Computed values

Task: estimate the PBE+D3(BJ) result for a neutral vacant Bi site (VBi) in Bi2Te3 (space group R-3m, rhombohedral) (cell size N_atoms = 35).
Answer: average outward displacement of the defect's nearest neighbors -0.019 Å and largest atomic shift in the host crystal 0.142 Å

Q: What does DFT (PBE) give for a neutral Si vacancy (site 3 of 4) in GeSi4 (space group C2/m) (30-atom cell) (remark: doubtful: a label or description may not fit the structure that was computed)?
A: The average outward displacement of the defect's nearest neighbors is -0.583 Å and the largest atomic shift in the host crystal is 2.099 Å.

Task: estimate the DFT (PBE) result for a neutral Ti-on-Zr antisite defect (TiZr) in ordered Zr0.5Ti0.5C (space group R-3m, rhombohedral) (cell size N_atoms = 28).
Answer: average outward displacement of the defect's nearest neighbors -0.060 Å and largest atomic shift in the host crystal 0.061 Å

Task: estimate the r2SCAN meta-GGA result for a neutral vacant Ru site (VRu) (next to 8 Ru and 6 Si) in Ru5Si3 (space group Pbam, orthorhombic) (cell size N_atoms = 32).
Answer: average outward displacement of the defect's nearest neighbors -0.008 Å and largest atomic shift in the host crystal 0.178 Å